Simulation summary

We ran PBEsol+SOC on ZrIrCoAl [F-43m] and found that its density of states within about 0.2 eV of the Fermi level is 0.385 states/eV per atom, its largest spin moment on one atom is 0.932 μB and its largest orbital moment on one atom, in size is 0.016 μB.
We ran optB88-vdW on HfTi3CN [Amm2] and found that its theoretical band gap is 0.00 eV.
We ran r²SCAN+D3(BJ) on 4H-SnS₂ [P6₃mc, hexagonal] (-3.6% [112̄0] uniaxial strain) and found that its lattice constant a is 3.649 Å, its lattice constant c is 12.01 Å, its density is 4.487 g/cm³, its mean distance to the nearest neighbour is 2.539 Å, its shortest distance from S to its first shell of neighbours is 2.539 Å and its longest distance from S to its first shell of neighbours is 2.588 Å. Experimentally, unstrained SnS2 (berndtite-4H, P63mc) has a = 3.65, c = 11.8 Å. Experimentally, unstrained SnS2 (α) has a density of 4.5 g/cm³.
We ran MS1 on AuIn2 [Fm-3m] and found that its density of states within about 0.2 eV of the Fermi level is 0.326 states/eV per atom and its mean Fermi velocity is 11.97 10⁵ m/s.
We ran HISS on GaPTe₂Se₂ [P1, triclinic] and found that its theoretical band gap is 1.67 eV.
When intermetallic Mg₂Co₃Ga [R3̄m, rhombohedral] (-2% (0001) biaxial strain) is calculated with r2SCAN meta-GGA, the net moment is 0.70 μB per atom.
When RbAuSe2 [P4/mbm] is calculated with r²SCAN+rVV10, the hole mass (harmonic mean over directions) is 4.064 m_e.
We ran DFT (PBEsol) on Ga₃NPSb [P3m1, trigonal] and found that its lattice constant a is 3.756 Å, its lattice constant c is 9.605 Å, its density is 5.320 g/cm³ and its mean distance to the nearest neighbour is 2.212 Å.
When chalcopyrite AlAgTe₂ (-1.6% [110] uniaxial strain) is calculated with DFT (PBEsol) (remark: doubtful), the mean electronic relative permittivity is 9.153 and the long-wavelength refractive index (mean over directions) is 3.025.
We ran DFT (PBEsol) on intermetallic VPd₃Au₂ [Cmmm, orthorhombic] (remark: not the ground state) and found that its bulk modulus is 189 GPa.
We ran HSE06 hybrid DFT on CsAsN₂ [Fd3̄m, cubic] (remark: doubtful: two programs disagree under PBEsol) and found that its volume is 16.6 Å³ per atom.
When barium strontium platinum bromide (BaSrPtBr) [P2₁/m, monoclinic] is calculated with r²SCAN+SOC, the density of states within about 0.2 eV of the Fermi level is 0.400 states/eV per atom.
We ran HISS on intermetallic ScRhNiZn [F4̄3m, cubic] and found that its density of states within about 0.2 eV of the Fermi level is 0.378 states/eV per atom and its mean Fermi velocity is 4.076 10⁵ m/s.
We ran PET-OMAD-S (machine-learned potential) on calcium lead telluride (CaPb₂Te₃) [Immm, orthorhombic] and found that its volume is 32.9 Å³ per atom.
We ran DFT (PBEsol) on V3CN2 [Ima2] (on the lattice of Ta3CN2) and found that its electron-phonon coupling constant λ is 0.398 and its electrons' mean free path at 300 K is 3.964 nm.
We ran PET-OMat-S (machine-learned potential) on BaCdS2 [R-3m] and found that its shear modulus (Hill average) is 4.38 GPa, its Young's modulus (Hill average) is 12.40 GPa, its elastic constant C11 is 29.73 GPa, its elastic constant C12 is 16.61 GPa, its elastic constant C13 is 20.72 GPa and its elastic constant C33 is 65.05 GPa.